Simulation summary

A Ga atom (bonded to 4 O; to 5 O without the defect; 2.36 Å from the defect) at an O vacancy (charge 0; the missing O was bonded to 2 In and 1 Ga; nearest metals In at 1.7 Å, In at 2.1 Å, Ga at 2.4 Å, Ga at 3.1 Å and Ga at 3.4 Å) in a-InGaZnO$_4$ model prepared by cooling at 270 K/ps was studied in HSE06 on r²SCAN geometries (remark: such values missed their lab check; a learned potential made the glass; the structure isn't a minimum in HSE06), where its ⁷¹Ga quadrupolar coupling constant C_Q equals -20.0 MHz.